DFT results

RPBE//r2SCAN+rVV10 run on (001) surface of SnF4, ligand transfer F* + BCl3 → Cl* + BFCl2, which hands Cl to a top Sn atom (originally bonded to 6 F; already with 1 Cl in place of as many F), 1.65 nm^2 surface supercell (remark: r2SCAN+rVV10 missed its lab check on barriers; the product has a lower form) finished: highest overall barrier between any state and a later state, with the desorption step counted = 1.22 eV
ωB97M-V//r2SCAN+rVV10 run on fluorinated m-HfO2(-111), F areal density 18.3 × 10¹⁴ cm⁻², ligand transfer F* + Htfac → tfac* + HF (tfac = trifluoroacetylacetonate), which hands tfac to a top Hf atom (originally bonded to 5 F and 3 O), 1.31 nm^2 surface supercell (remark: r2SCAN+rVV10 missed its lab check on barriers; includes a rearrangement after desorption; the barrier may be largely the molecule's release from another site; the starting site has a lower form; the surface is metastable, as it has a lower form) finished: highest overall barrier between any state and a later state, with the desorption step counted = 1.54 eV
HSE06-D3(BJ)//r2SCAN+rVV10 with a ωB97M-V cluster correction run on H-terminated Si(110) (one H per surface Si atom), etch step (*Si)(*SiH)2Si• + ClF3(g) → (*Si)(*SiH)2SiF + ClF2(g) (the dangling bond taking F from ClF3), supercell cross-section 1.25 nm² (remark: r2SCAN+rVV10 missed its lab check on barriers; a structure isn't fully relaxed; no saddle was found; other bonds change too; semilocal DFT tends to lower or remove radicals' barriers) finished: maximum energy increase from any state to any later state along the reaction path, counting desorption = 3.03 eV
rev-vdW-DF2 run on outward hopping of N atoms at the TiSi(210) surface with Si/Ti termination, axes b < c < a, the most weakly bound atom of an adsorbed layer of 5.1 N atoms/nm² (5 per cell), with the others left on the surface, from its most stable site up to 2.15 Å deep to that on the surface (remark: not checked against measurements) finished: effective barrier for the overall process, ZPE not included = 0.85 eV, shift in activation energy due to zero-point vibrations = -0.02 eV, ν0(300 °C) = 6.8e+12 s⁻¹
RPBE on rescaled rev-vdW-DF2 geometries run on inward hopping of O at the Sc termination of ScSi(010), axes c < a < b, 1.7 O atoms/nm², from its most stable site up to 2.15 Å deep to that 2.15 to 4.3 Å deep (remark: not checked against measurements; run without spin, though it may be magnetic) finished: effective barrier for the overall process, ZPE not included = 0.33 eV
BEEF-vdW on rescaled rev-vdW-DF2 geometries run on inward hopping of Cl at the Al termination of Al3Ta(110), Cl coverage 1.4 nm⁻², inward, lowest-energy surface site → lowest-energy site at 2.15–5 Å depth (remark: not checked against measurements; the saddle leads to a state with a displaced host atom) finished: effective barrier for the overall process, ZPE not included = 7.28 eV
r2SCAN+rVV10 run on fluorinated alpha-phase Al2O3(0001) carrying 5.1 on-top F and 5.1 bridging F per nm², etch step *AlF2 + *O + HF(g) + HF(g) → *AlF2-F + *O-H + HF(g) (HF splitting its H-F bond over AlF2 and O, with a second HF as the proton's relay), supercell cross-section 1.37 nm² (remark: not checked against measurements; a barrierless path may exist; a better way to the gas may need less; a higher saddle may lie on the way; other bonds change too; the molecule first splits at other atoms; the saddle covers only a later part of the step) finished: maximum energy increase from any state to any later state along the reaction path, counting desorption = 1.19 eV
RPBE on rescaled rev-vdW-DF2 geometries run on migration of the C atom deeper into W at its (100) surface, 1.2 C atoms per nm², from the lowest-energy adsorption site to the lowest-energy subsurface site at depth ≤ 2.15 Å (remark: the same calculation in rev-vdW-DF2 missed its lab check) finished: effective barrier for the overall process, ZPE not included = 2.70 eV
ωB97M-V//r2SCAN+rVV10 run on zinc-blende-structure ZnS(110) with one H2S on each top Zn, two intact for every one split into SH and H, reaction S-H* + Ti(NMe2)4 → S-Ti(NMe2)3* + HNMe2 (first ligand exchange), periodic surface cell, 1.22 nm² (remark: r2SCAN+rVV10 missed its lab check on barriers; no saddle was found; the barrier from the intact adsorbed state is unknown; the reference surface relaxed to a lower form) finished: energetic span δE, max(Ej − Ei) with state j after state i, desorption included = 0.82 eV
RPBE on rescaled rev-vdW-DF2 geometries run on H diffusion into the Al/Ru-terminated RuAl(110) surface, 10.5 H/nm² (8/cell), weakest-bound adatom, surface → subsurface (≤ 2.15 Å deep), most stable site of each, rest on the surface (remark: not checked against measurements) finished: effective barrier for the overall process, ZPE not included = 1.01 eV
HSE06-D3(BJ)//r2SCAN+rVV10 run on Ge(111) with one H on each top Ge atom, etch step (*Ge)GeBr3 + H(g) → *Ge• + GeHBr3(g) (H• breaking the last Ge-Ge back bond), 1.25 nm^2 surface supercell (remark: this method missed its lab check on barriers; no saddle was found; semilocal DFT tends to lower or remove radicals' barriers) finished: highest overall barrier between any state and a later state, with the desorption step counted = 0.62 eV
rev-vdW-DF2 run on outward diffusion of P at the Pd(111) surface, 1.7 P atoms/nm², from its most stable site up to 2.15 Å deep to that on the surface (remark: not checked against measurements) finished: effective barrier for the overall process, ZPE not included = 1.19 eV, shift in activation energy due to zero-point vibrations = -0.03 eV, ν0(300 °C) = 8.9e+12 s⁻¹
r2SCAN+rVV10 run on OH-terminated SiO2(101) (α-cristobalite, single silanols, 4.9 OH nm⁻²), etch step (*O)2SiF2 + HCl(g) + NH3(g) → (*O)SiClF2 + *OH + NH3(g) (HCl breaking the Si-O back bond, with NH3 as the proton's relay; once the site has reacted with 1 HF), supercell cross-section 1.63 nm² (remark: this method missed its lab check on barriers; a better way to the gas may need less; a higher saddle may lie on the way; a proton is already shared or passed in the adsorbed state; the saddle covers only a later part of the step) finished: maximum energy increase from any state to any later state along the reaction path, counting desorption = 2.15 eV
ωB97M-V//r2SCAN+rVV10 run on (10-10) surface of fluorinated wurtzite-type ZnO, 11.9 F atoms/nm², ligand transfer F* + B(CH3)3 → CH3* + BF(CH3)2, which hands CH3 to a top Zn atom (originally bonded to 4 F and 1 O), 1.34 nm^2 surface supercell (remark: r2SCAN+rVV10 missed its lab check on barriers; a more strongly bound state lies off this path; the surface is metastable, as it has a lower form) finished: highest overall barrier between any state and a later state, with the desorption step counted = 0.65 eV
r2SCAN+rVV10 on rescaled rev-vdW-DF2 geometries run on inward hopping of Cl at the Si termination of NbSi2(10-12), 1.0 Cl atoms per nm², from the lowest-energy adsorption site to the lowest-energy subsurface site at depth ≤ 2.15 Å (remark: not checked against measurements; a host atom moved far off its site; a lower route may have been missed) finished: effective barrier for the overall process, ZPE not included = 7.16 eV
BEEF-vdW on rescaled rev-vdW-DF2 geometries run on inward diffusion of N at the Al-terminated Al3Ti(110) surface, the most weakly bound atom of an adsorbed layer of 5.7 N atoms/nm² (4 per cell), with the others left on the surface, from its most stable site up to 2.15 Å deep to that 2.15 to 5 Å deep (remark: not checked against measurements; a lower route may have been missed) finished: effective barrier for the overall process, ZPE not included = 1.15 eV
BEEF-vdW on rescaled rev-vdW-DF2 geometries run on inward hopping of N at the Si termination of IrSi(011), lattice setting b < a < c, most weakly held atom of the N overlayer at 5.1 × 10¹⁴ atoms/cm² (4 per cell), the remaining atoms left on the surface, initial state the most stable surface site, final state the most stable site at depth ≤ 2.15 Å (remark: not checked against measurements; the layer reconstructs the surface, and other reconstructions may be lower; metastable, as a structure with two adatoms bonded lies lower; a whole plane shifted sideways, so it may depend on the slab's size; the saddle leads to a state with another adatom moved) finished: effective barrier for the overall process, ZPE not included = 2.56 eV
rev-vdW-DF2 run on outward diffusion of H at the N-terminated ε-TaN(10-11) surface, H overlayer of areal density 9.5 nm⁻² (8 atoms per cell), most weakly held atom rising from its optimal site 2.15 to 4.3 Å beneath the surface to its optimal site no more than 2.15 Å beneath it, remainder left adsorbed (remark: not checked against measurements) finished: effective barrier for the overall process, ZPE not included = 2.15 eV, shift in activation energy due to zero-point vibrations = -0.04 eV, ν0(300 °C) = 1.2e+13 s⁻¹
r2SCAN+rVV10 on rescaled rev-vdW-DF2 geometries run on O diffusion into the Ni/Si-terminated NiSi(010) surface, b < a < c setting, least strongly bound atom of a 10.4 nm⁻² O adlayer (6/cell), the rest staying adsorbed, lowest-energy site ≤ 2.15 Å deep → lowest-energy site 2.15–4.3 Å deep (remark: not checked against measurements; a whole plane shifted sideways, so it may depend on the slab's size; metastable, as a structure with another adatom moved lies lower) finished: effective barrier for the overall process, ZPE not included = 2.24 eV
RPBE//r2SCAN+rVV10 run on Ru(10-10) with its terrace covered by 9.8 O per nm², etch step *RuO + *O → RuO2(g) (the Ru is an adatom, and takes O from the terrace), 0.92 nm^2 surface supercell (remark: not checked against measurements; a structure isn't fully relaxed; another form of the site takes a further ligand with no barrier; its electronic state is in doubt; r2SCAN+rVV10's magnetism here may be an artefact; the open-shell product is less sure) finished: highest overall barrier between any state and a later state, with the desorption step counted = 1.08 eV
ωB97M-V//r2SCAN+rVV10 run on hydroxylated bixbyite In2O3(111) with 3.4×10¹⁴ cm⁻² bridging OH groups, reaction OH* + HCOOH → O2CH* + H2O (surface group's replacement), periodic surface cell, 1.78 nm² (remark: not checked against measurements; no saddle was found; the barrier from the intact adsorbed state is unknown; the product isn't quite the equation's) finished: energetic span δE, max(Ej − Ei) with state j after state i, desorption included = 0.69 eV
r2SCAN+rVV10 run on (0001) surface of LaF3, ligand transfer F* + HBr → Br* + HF, which hands Br to a top La atom (originally bonded to 9 F), 1.33 nm^2 surface supercell (remark: this method missed its lab check on barriers; a lower path may exist; a more strongly bound state lies off this path) finished: highest overall barrier between any state and a later state, with the desorption step counted = 0.57 eV
r2SCAN+rVV10 run on (100) surface of LiF, ligand transfer F* + SiHCl(CH3)2 → Cl* + SiHF(CH3)2, which hands Cl to a top Li atom (originally bonded to 5 F), 1.18 nm^2 surface supercell (remark: this method missed its lab check on barriers; the product has a lower form; the saddle covers only part of the step) finished: highest overall barrier between any state and a later state, with the desorption step counted = 1.97 eV
rev-vdW-DF2//r2SCAN+rVV10 run on β-Si3N4(0001) with 6.0 NH and 6.0 Si-H per nm², etch step (*N)2(*NH)SiH + HF(g) + HF(g) → (*N)(*NH)SiHF + *NH + HF(g) (HF breaking the Si-N back bond (to *N), with a second HF as the proton's relay), supercell cross-section 1.50 nm² (remark: r2SCAN+rVV10 missed its lab check on barriers; a better way to the gas may need less) finished: maximum energy increase from any state to any later state along the reaction path, counting desorption = 1.06 eV